First-principles data

LiMnIrO6 (space group P312) by DFT (r2SCAN) (remark: doubtful) => volume 10.6 Å³/atom
CdHg2Te3 (space group I-4m2), (100) surface, 6.9 Å film by DFT (r2SCAN) => mean distance to the nearest neighbour 2.795 Å, distance between the film's outermost nuclei 5.069 Å, shortest distance between two atoms 2.783 Å
MgY₂ (001) surface (space group Cmcm, No. 63), 13.5 Å thin film by DFT (PBEsol) => density of states within about 0.2 eV of the Fermi level 1.321 states/eV per atom
Nb4N5 (space group I4/m), P substituting for N (4-fold site), 20% P by DFT (r2SCAN) => lattice constant a 7.255 Å, lattice constant c 4.290 Å, mean distance from the doped site to its 4 nearest neighbours 2.404 Å, change in volume per atom 11.43 %
Ti₃Ru₂ (space group P4/mmm, No. 123) by DFT (r2SCAN) => formation energy -0.68 eV/atom
Ag₄Cu₃Al (space group R3m, No. 160), point defect Au_{Ag} (site 1 of 4), 1 in every 16 substituted by r²SCAN+SOC (remark: doubtful: it includes the strain energy of another functional's geometry) => substitution energy -0.33 eV
AgGaSe₂ (space group P4̄m2, No. 115), point defect Al_{Ga}, 1 in every 8 substituted by hybrid DFT (HSE06) (remark: doubtful: it includes the strain energy of another functional's geometry) => substitution energy -0.75 eV
Ti3Mo2 (space group R-3m), (0001) surface, 9.1 Å film by DFT (r2SCAN) => mean distance to the nearest neighbour 2.611 Å, distance between the film's outermost nuclei 7.773 Å, shortest distance between two atoms 2.542 Å
MgMoF₆ (space group C2/m, No. 12), two-dimensional crystal, number of layers: 1 by r²SCAN+D3(BJ)-ATM => largest spin moment on one atom 1.264 μB
SnSi₆CGe₆ (space group Cm, No. 8), point defect As_{Ge} (site 6 of 6), 1 in every 18 substituted by DFT (LDA) => density of states within about 0.4 eV of the Fermi level 0.079 states/eV per atom
KZnP (space group P-6m2), Hg substituting for Zn, 4.17% Hg by TPSSh (remark: doubtful: the k-mesh, or the interpolation on it, may be too coarse) => calculated widest gap near the Fermi level 1.396 eV, calculated gap between filled and empty levels 1.396 eV
Mn₂FeGe₃ (space group Cmmm, No. 65), neutral point defect V_{Ge} (site 1 of 2), 36 atoms per supercell, pure elements as reference by DFT (r2SCAN) => formation energy 2.32 eV
Pd3Au5 (space group Cmmm) by DFT (r2SCAN) => calculated band gap 0.00 eV
NiZnAl₄ (space group I4₁/amd, No. 141) by hybrid DFT (HSE06) => density of states within about 0.4 eV of the Fermi level 0.251 states/eV per atom
Ca₂Rh (111) surface (space group Fm3̄m, No. 225), 15.7 Å thin film by HSEsol => density of states within about 0.2 eV of the Fermi level 0.657 states/eV per atom
Y3NiAl3Ge2 (space group P-62m), (10-10) surface, 11.9 Å film by optB86b-vdW => density of states within about 0.2 eV of the Fermi level 0.367 states/eV per atom
Cs₂Fe₄SbP₃ (space group Amm2, No. 38) by WC (remark: doubtful: it includes the strain energy of another functional's geometry) => energy of mixing from CsFe2P2 and CsFe2Sb2 in the I4/mmm structure 50.66 meV/atom
AgCuF3 (space group Pnma), (100) surface, 5.5 Å film by DFT (PBEsol) (remark: doubtful: the cells may differ in a second way, such as a distortion that only some of them made, so their differences needn't come from the stated change) => shortest distance between two atoms 1.828 Å
beta-FeSi₂, point defect Li_{Fe} (site 1 of 2), 1 in every 8 substituted by MS-B86bl (remark: doubtful: the cell isn't fully relaxed) => net spin moment of the cell 1.001 μB, largest spin moment on one atom 0.277 μB
Mg3N2 (space group Ia-3), Co substituting for Mg, 1 in 24 by MS-PBEl => net spin moment of the cell 3 μB, largest spin moment on one atom 2.424 μB
HfSn₂Se₆ (space group P3̄1m, No. 162), two-dimensional crystal, number of layers: 1 by MS2 => ionization potential 6.35 eV
Ni₃P, (001)-oriented film, about 10 Å thick, with platinum in place of the outermost nickel by DFT (PBEsol) => work function 4.71 eV
MgHgSe2 (space group Pmn21), Cl substituting for Se (next to 1 Hg and 3 Mg), 1 in 16 by DFT (PBEsol) => calculated widest gap near the Fermi level 0.350 eV, calculated gap between filled and empty levels 0.000 eV
CsCuF₃ (100) surface (space group P4/mbm, No. 127), 12.9 Å thin film by DFT (LDA) => magnetic moment 0.00 μB/atom
Ca₂Ta₂O₇ (space group C2/m, No. 12) by HSE12+SOC => calculated band gap 6.77 eV
Ir₃Ga₂Al (110) surface (space group P4/mmm, No. 123), 8.5 Å thin film by r²SCAN+SOC (remark: doubtful) => density of states within about 0.2 eV of the Fermi level 0.407 states/eV per atom
NaGeBiTe₃ (space group P3m1, No. 156), neutral point defect V_{Bi}, calculated in a cell of 24 atoms by DFT (LDA) (remark: doubtful) => net spin moment of the cell 0.000 μB, largest spin moment on one atom 0.000 μB
Mg₃Y₄Ru₂ (110) surface (space group P2/m, No. 10), 10.2 Å thin film by hybrid DFT (HSE06) => calculated band gap 0.00 eV
Sc₂V₂O₇ (010) surface (space group C2/m, No. 12), 4.4 Å thin film by PBEsol+DMFT => largest lasting moment of a d shell in the paramagnet 0.805 μB, largest instantaneous moment of a d shell 1.605 μB, mass enhancement of the quasiparticles 2.459
BaHSI (space group P6₃mc, No. 186), neutral point defect V_{S}, calculated in a cell of 32 atoms by hybrid DFT (HSE06) => calculated widest gap near the Fermi level 4.475 eV, calculated gap between filled and empty levels 4.475 eV
Pt3Bi2Se2 (space group I213), Pb substituting for Pt, 1 in 12 by r²SCAN+SOC => density of states within about 0.4 eV of the Fermi level 0.350 states/eV per atom
BaAuIn3 (space group I4mm), (100) surface, 4.7 Å film by v2-sregTM => density of states within about 0.2 eV of the Fermi level 0.830 states/eV per atom